Computed values

With r2SCAN+D3(BJ), we obtain for zinc-blende AlP (at 6 GPa) a cell volume per atom of 19.2 A^3/atom.
Calculations on rock-salt SrS (-1.5% biaxial strain in the (001) plane) with PBEsol on HSE06 bands+SOC yield a directionally averaged electron mobility at 300 K of 60.81 cm²/(V s), a directionally averaged electron mobility in the plane of the applied strain at T = 300 K of 60.07 cm²/(V s) and an electron mobility μ⊥ (perpendicular to the strained plane, T = 300 K) of 62.28 cm²/(V s).